Calculated properties

DFT (r2SCAN) predicts that Sc2W7 intermetallic (#139) has a volumetric mass density of 14.48 g/cm^3, a formation energy ΔEcp relative to the most competing phases of 69 meV atom⁻¹, an E_coh of 7.02 eV atom⁻¹ and an electronic DOS g(EF) of 0.38 per eV per atom.

DFT (r2SCAN) gives Hf4TiN4 (hafnium titanium nitride) (#87) (remark: the magnetic order is undecided) a net magnetization of 0.00 μ_B/atom.

r2SCAN+U gives Al2VO4 (aluminum vanadium oxide) (#74) a shear modulus of elasticity of 111 GPa and a tensile modulus of 285 GPa.

HSE06+D3 gives LuBiO4 (lutetium bismuth oxide) (#125) a computed direct gap Eg^dir of 2.45 eV, a computed E_gap with SO coupling of 2.43 eV, a volumetric mass density of 10.10 g/cm^3 and a formation energy ΔEcp relative to the most competing phases of -10 meV atom⁻¹.

DFT (r2SCAN) gives In2Ti8N9 (indium titanium nitride) (#166) a weighted surface energy of the Wulff shape of 0.71 J/m2, an area fraction of the dominant facet family in the Wulff shape of 68 %, a flatness of the Wulff polyhedron of 4.24, an elongation of the Wulff shape of 1, a sphericity Ψ of the equilibrium particle shape of 0.63 and an E_form (5 nm NP) of -1.536 eV atom⁻¹.

DFT (PBEsol) gives YPtPb intermetallic (#189) an atomic volume of 22.1 Å³/atom.

DFT (r2SCAN) predicts that W3LiO9F (#9) has a shear modulus of elasticity of 41 GPa and a tensile modulus of 110 GPa.

DFT (r2SCAN) gives MgAgAsS3 (#198) an atomic volume of 22.2 Å³/atom.

DFT (r2SCAN) gives the (105) surface of La3GeSe2 (Immm) an E_surf of 0.68 J/m2.

DFT (r2SCAN) gives FePd6Cu intermetallic (#225) a volumetric mass density of 11.02 g/cm^3, a formation energy ΔEcp relative to the most competing phases of 44 meV atom⁻¹, an E_coh of 4.24 eV atom⁻¹ and an electronic DOS g(EF) of 0.88 per eV per atom.

DFT (r2SCAN) gives InBi4K5Se2S8 (#166) an electronic dielectric permittivity εel (r2SCAN meta-GGA) of 6.74.

DFT (r2SCAN) predicts that a neutral O vacancy in LiBTeO5 (P-1) has a change in net magnetic moment per vacancy of 0.00 μB.

hybrid DFT (HSE06) predicts that Cu2Zn5BeAl2Se4S6 (C222) has a formation enthalpy of -0.93 eV atom⁻¹.

r2SCAN, at 0 K, by one route predicts that Mg3MoO6 (magnesium molybdenum oxide) (#146) has a spontaneous polarization of 82.0 μC cm⁻².

r2SCAN+rVV10 gives the (031) MgLi5SbSe2 surface (#44) an E_surf of 0.44 J/m2.

HSEsol gives Ba3Lu2H2O5 (P4/nmm) an atomic volume of 16.8 Å³/atom.

DFT (r2SCAN) predicts that the (010) surface of Ca3Sc8ThO16 (Pmn21) has an E_surf of 1.04 J/m2.

DFT (r2SCAN) gives Eu3B2O6 (#15) a shear modulus of elasticity of 35 GPa and a tensile modulus of 91 GPa.

r2SCAN+rVV10 predicts that Cd7Hg7GdLiTe8Se8 (#6) (remark: the magnetic order is undecided) has a net magnetization of 0.22 μ_B/atom.

r2SCAN+U gives Sr2GaV2O9 (strontium gallium vanadium oxide) (#11) a net magnetization of 0.00 μ_B/atom.

MS2 gives Ba4Nb2O9 (P321) a formation enthalpy of -3.00 eV atom⁻¹.

HSEsol gives Zn16Ge15BiSb31Po (P1) a formation enthalpy of -0.03 eV atom⁻¹.

DFT (r2SCAN) gives KV3S6 (P-62m) a maximum local magnetic moment of 1.01 μB, a saturation magnetic polarisation Js of 0.00 T and a min(E_non-FM) − EFM of -40 meV per magnetic atom.

DFT (r2SCAN) predicts that PbMgO3 (lead magnesium oxide) (#148) has a compression modulus of 138 GPa.

hybrid DFT (HSE06) gives MgBeGaF7 (magnesium beryllium gallium fluoride) (#198) a computed direct gap Eg^dir of 8.89 eV, a volumetric mass density of 2.69 g/cm^3 and a formation energy ΔEcp relative to the most competing phases of 33 meV atom⁻¹.

DFT (r2SCAN) gives ZrIrAs (zirconium iridium arsenide) (#186) a net magnetization of 0.00 μ_B/atom.

When AlN (hexagonal, P63mc) is measured, the formation enthalpy is -318 kJ/mol, or -1.65 eV/atom (298.15 K). DFT (r2SCAN) gives aluminium nitride (#36) a formation enthalpy of -1.62 eV atom⁻¹.

r2SCAN, against HSE06's band edges gives a hydrogen interstitial defect in CZSiS (#31) an EC − ED of 1.53 eV, a deepest defect energy level (above the VBM or below the CBM, whichever is closer) of 1.14 eV, an acceptor level above the VBM of 1.14 eV and a formation energy of interstitial H⁺ with the Fermi level at the valence band maximum of 1.00 eV.

LDA against the same mixture relaxed again gives SrCa2N2 (strontium calcium nitride) (#12) (compare: mixture) a ΔE_LDA vs. competing-phase mixture of 22 meV atom⁻¹.

r2SCAN+rVV10 predicts that Ba2TaAs3 (barium tantalum arsenide) (#62) (elements: metals) has a lowest E_f (antisite pair) of 2.98 eV.

r2SCAN+rVV10 gives the (101) surface plane of HgBe4Te5 (mercury beryllium telluride) (#21) an E_surf of 0.45 J/m2.

DFT (r2SCAN) predicts that the (111) cubic scandium(III) oxide surface has an ionization potential of 6.37 eV.